Calculated properties

BaPdSn in P4/nmm by r2SCAN meta-GGA => V/N 30 Å³/atom
NaInPo2 in I-42d by r2SCAN+rVV10 => enthalpy of formation -0.5 eV per atom
BeSbF5 in P1 by r2SCAN+rVV10 => V/N 14 Å³/atom
CoRh3S8 in R-3 by r2SCAN meta-GGA => maximum local magnetic moment 1.73 μ_B, μ_0M 0.15 T, absolute value of the spin polarization at E_F 19 %, lowest energy among non-FM spin configurations, referenced to FM 12.7 meV per magnetic atom
ordered Ta0.5Nb0.5S2 in P-6m2 by r2SCAN+rVV10 (remark: the magnetic order is undecided) => maximum local magnetic moment 0.44 μ_B, absolute value of the spin polarization at E_F 59 %
LiMg2Pd in Fm-3m by DFT (PBE) => V/N 17 Å³/atom
Li2SiTeO6 in C2 by r2SCAN+rVV10 => enthalpy of formation -2.1 eV per atom
SrSi2O5 in C2/c by DFT (PBE) => mass density 4.23 g/cm^3, E_compound − E_competing phases 157 meV/atom, cohesive energy 6.06 eV per atom
RbTlF2 in R-3m by HSE06 hybrid DFT => calculated E_g (direct) 4.89 eV
Sr2CoRhO6 in P-1 by r2SCAN+U => mass density 5.88 g/cm^3, E_compound − E_competing phases -9 meV/atom, density of states at the Fermi level 0.19 per eV per atom
GdB3O6 in C2/c by r2SCAN meta-GGA => calculated E_g (direct) 4.60 eV
KFeNiAs2 in P4/nmm, double counting: fixed, kelvin: 600 by PBEsol+DMFT at 600 K with a fixed double counting => magnetic-ion contribution to the states at the poorer edge of the DMFT gap (0 if there is no gap or a wide band sets it) 0.0 %
La5Mg in R32 by r2SCAN meta-GGA => V/N 35 Å³/atom
FeMoO4Br in Imm2 by r2SCAN+U+rVV10 => net spin moment 0.0 μB per atom
KMn2Cl6 in Pc by r2SCAN meta-GGA => enthalpy of formation -1.6 eV per atom
Ti2Ta3Al2C3 in R-3m by r2SCAN meta-GGA => enthalpy of formation -0.7 eV per atom
KCaP in F-43m by HSE06 hybrid DFT => calculated E_gap 2.3 eV
LaNi2H7 in Amm2 by PET-MAD, harmonic (on a structure that the potential relaxed and DFT didn't) => MLIP-predicted lowest ω_opt(Γ) (< 0 if imaginary) 105 cm^-1, highest Γ-point phonon frequency without LO-TO splitting (machine-learning potential) 1520 cm^-1, lowest cell-doubling zone-boundary phonon frequency (MLIP, imaginary modes shown as negative) 50 cm^-1, largest imaginary phonon frequency from a machine-learning potential (given as negative, 0 if none) 0 cm^-1, maximum phonon frequency (machine-learning potential) 1520 cm^-1, average phonon frequency from a machine-learning interatomic potential 765 cm^-1
Y2Co2I in P6_3/mmc by r2SCAN meta-GGA (remark: the magnetic order is undecided) => maximum local magnetic moment 1.68 μ_B, μ_0M 0.28 T, absolute value of the spin polarization at E_F 17 %, lowest energy among non-FM spin configurations, referenced to FM 3 meV per magnetic atom
Yb2SiO4 in Fddd by r2SCAN meta-GGA => shear modulus of elasticity 46 GPa, Young's modulus 121 GPa
CaH(NH2) in Pnma by GW (G0W0@r2SCAN) => calculated E_gap 6.4 eV
K3Ag2CrTe3 in P4/nmm by r2SCAN meta-GGA => calculated E_gap 0.2 eV
GdMg5Bi4 in P-3m1 by r2SCAN+rVV10 => V/N 28 Å³/atom
AlSiCN in Pmc2_1 by r2SCAN meta-GGA => enthalpy of formation -0.9 eV per atom